Computed values

Calculations on the 30° Shockley partial in ZnTe (space group F-43m) (Burgers vector 1/6⟨112⟩, line along ⟨110⟩, glide plane (111), lowest core structure found, dipole array with cores 21 Å apart) with r2SCAN meta-GGA (remark: not checked against measurements) yield a smallest bond angle (at the Zn core) of 93 degrees, a largest bond angle (at the Zn core) of 125 degrees, a lowest change in an atom's Voronoi volume from the bulk (at the Zn core) of -2.4 % and a highest change in an atom's Voronoi volume from the bulk (at the Zn core) of 14.9 %. With r2SCAN-D4//ωB97X-D3(BJ), we obtain for the gas-phase dissociative ionization e⁻ + Mo(O)Et → MoEt⁺ (rearranged) + O + 2 e⁻ (remark: not checked against measurements) a thermochemical threshold energy at 0 K of 12.93 eV. With LAK on r2SCAN geometries, we obtain for β-Ga2O3 (C2/m) with Si on 2.5% of the Ga sites (9.5×10²⁰ cm⁻³) (periodic array of neutral dopants, site beside 4 O, at the undoped r2SCAN lattice, no spin-orbit coupling) (remark: not checked against measurements) a Fermi level above the conduction band edge (undoped host with as many electrons in jellium) of 1.026 eV. With PBEsol at r2SCAN's lattice, we obtain for the nitrogen-silicon pair (N_{i}–Si_{Hf}) in monoclinic HfO2 (charge +1, C1 symmetry, local vibrational mode: the highest of 4) (remark: its lab check passed, but had no case like this) a harmonic wavenumber of 999 cm-1. Calculations on an O atom (neighbours Zn at 2.02 Å (which has 5 O), In at 2.13 Å (5 O), In at 2.17 Å (6 O), In at 2.18 Å (6 O); 2.68 Å from the defect) at interstitial H (charge 0; as H on metal; nearest metals In at 2.0 Å, In at 2.1 Å, Zn at 3.1 Å, In at 3.2 Å and In at 3.5 Å) in a-In-Zn-O (cation ratio In:Zn = 5:1) with LAK on r2SCAN geometries (remark: a learned potential made the glass; the structure isn't a minimum in HSE06; this form is never the stable one in HSE06) yield an isotropic ¹⁷O hyperfine coupling of -13.1 MHz, a principal ¹⁷O hyperfine value (smallest in size) of -3.4 MHz, a principal ¹⁷O hyperfine value (middle in size) of -3.6 MHz and a principal ¹⁷O hyperfine value (largest in size) of -32.3 MHz. With r2SCAN+rVV10, we obtain for O* on GaN(10-10) (1 OH per top-layer Ga, 1 H per top-layer N) (coverage 1.01 per nm²) (remark: a bond of the surface opens) a net Bader charge on the adsorbate of -0.80 e, a vacuum level shift on adsorption of 0.19 eV and a magnitude of the adsorbate's Hirshfeld spin moment of 0.00 μB. Calculations on O atom adsorbed on the clean Co(0001) surface (coverage 1.19 per nm²) with r2SCAN+rVV10 yield a deformation energy of the surface of 0.14 eV, an interaction energy of the deformed adsorbate and surface of -5.77 eV, a nonlocal dispersion term of the adsorption energy of -0.11 eV, a zero-point energy change on adsorption of 0.08 eV and a highest harmonic wavenumber of the adsorbate of 566 cm-1. Calculations on a Ga atom (bonded to 4 O; 2.30 Å from the defect) at an O vacancy (charge +2; the missing O was bonded to 1 In, 2 Ga and 1 Zn; nearest metals Ga at 2.3 Å, In at 2.4 Å, Ga at 2.5 Å, Ga at 2.8 Å and Zn at 2.9 Å) in amorphous InGaZnO4 (a-InGaZnO4) with r2SCAN meta-GGA (remark: such values missed their lab check; a learned potential made the glass) yield a quadrupole coupling C_Q of ⁷¹Ga of 38.2 MHz and a field-gradient asymmetry η of 0.22. With r2SCAN+rVV10//rev-vdW-DF2, we obtain for atomic H adsorbed on Si-terminated CoSi2(111) precovered with 2.0 Co(Cp) per nm² (1.49 nm² cell) (remark: the same calculation in rev-vdW-DF2 missed its lab check on clean surfaces; the clean surface's cell may differ in width) a change in adsorption energy from the clean surface (positive if weaker) of 0.09 eV. With r2SCAN+rVV10, we obtain for Pb (single atom) / pristine free-standing graphene (where it lands) (remark: this method missed its lab check) a distance from the sheet's mid-plane of 2.90 Å. Calculations on an isolated pair of neutral Ga and Xe atoms (lowest electronic state found, relative to the separate atoms) with scalar-relativistic MP2 (remark: not checked against measurements) yield an interaction energy (2.2 Å apart) of 2.645 eV, an interaction energy (2.4 Å apart) of 1.356 eV, an interaction energy (2.6 Å apart) of 0.668 eV, an interaction energy (2.8 Å apart) of 0.300 eV, an interaction energy (3 Å apart) of 0.108 eV and an interaction energy (3.25 Å apart) of -0.003 eV. With scalar-relativistic r2SCAN, we obtain for a pair of neutral Cr and La atoms in vacuum (lowest electronic state found) a highest occupied orbital energy (0.3 Å apart) of -3.86 eV, a highest occupied orbital energy (0.35 Å apart) of -4.82 eV, a highest occupied orbital energy (0.4 Å apart) of -5.41 eV, a highest occupied orbital energy (0.45 Å apart) of -4.67 eV, a highest occupied orbital energy (0.5 Å apart) of -2.88 eV and a highest occupied orbital energy (0.6 Å apart) of -2.50 eV.